Simulation summary

crystal	symmetry	theory	remark	maximum zone-center phonon frequency (no LO-TO splitting) [cm-1]
LaAg5	F-43m	PET-OMAD-S (machine-learned potential)	without LO-TO splitting	232
tetragonal CuLi2AsS4	I-42m	MACE-MPA-0 (machine-learned potential)	without LO-TO splitting	358
Ni3Au4	I4/mmm	EAM (force field)	without LO-TO splitting	229
rhombohedral Mo2Zr2WC5	R3m	PET-OMAD-S (machine-learned potential)	without LO-TO splitting	681
tetragonal CoFe2Zr3	P4/mmm	PBEsol	without LO-TO splitting	237
orthorhombic PbCdPSb	I2_12_12_1	PET-OMat-S (machine-learned potential)	without LO-TO splitting	254
hexagonal Cu5Mg	P-62m	PBEsol	without LO-TO splitting	313
trigonal Pt2CoTi3Si3	P3m1	MACE-MPA-0 (machine-learned potential)	without LO-TO splitting	292
rhombohedral Ir3Te2	R32	PBEsol	without LO-TO splitting	206
triclinic C14H14PtO16	P-1	rVV10	without LO-TO splitting	3478
Ti5Ir3	Im-3m	HSE12s	without LO-TO splitting	319
tetragonal Al4Ga3PdCa2	P-4m2	PET-OMat-S (machine-learned potential)	without LO-TO splitting	322
SrCaSe4	C2/m	MACE-MPA-0 (machine-learned potential)	without LO-TO splitting	188
trigonal Pd2ZrO6	P-31m	PBEsol	without LO-TO splitting	718
ζ-Ti4N3	-	GFN1-xTB (tight binding)	without LO-TO splitting	437
tetragonal Mn3TaSc2	P4/mmm	MACE-MPA-0 (machine-learned potential)	without LO-TO splitting	196